First-principles data

Formula; System; Method; Remark; Result
clean Ge(111)-2×2 with adatoms; "reaction Ge2H6(g) → GeH3* + GeH3* (dissociative adsorption; GeH3 goes to the Ge adatom and GeH3 to the Ge rest atom) at an adatom and the nearest rest atom (bare Ge and bare Ge), 1.66 nm² cell"; r2SCAN+rVV10; -; "ΔZPE‡ (transition state minus adsorbed state) -0.03 eV; ZPE(TS) − ZPE(separated reactants) -0.03 eV; ZPE(adsorbed state before reaction) − ZPE(separated reactants) 0.01 eV; ZPE contribution to the overall reaction energy, from the separated reactants to the product 0.02 eV"
amorphous SiO2 with 4.1 OH per nm²; "etch step (*O)Si(OH)3 + H3PO4(g) → *OH + Si(OH)3(OPO(OH)2)(g) (H3PO4 breaking the last Si-O back bond; once the site has reacted with 2 H2O), at the Si that starts bonded to O at 1.61, O at 1.61, O at 1.63 and O at 1.65 Å, whose 1.63 Å bond breaks, 1.45 nm² cell"; r2SCAN+rVV10; "one patch of a glass that a learned potential made; one site of one small amorphous model; the surface is metastable, as it has a lower form"; "ΔZPE‡ (relative to the adsorbed state) -0.03 eV; ΔZPE (separated reactants → TS) 0.04 eV; ΔE_ZPE of adsorption into the pre-reaction state 0.07 eV; zero-point energy correction to the reaction energy from separated reactants to separated products 0.01 eV"